Calculated properties

Task: estimate the HSE06 hybrid DFT result for Ga4PN3 (Pm-3m) (remark: doubtful: the cell and its end members may not have kept one structure).
Answer: mixing energy relative to GaN and GaP in the Fm-3m structure 435.6 meV/atom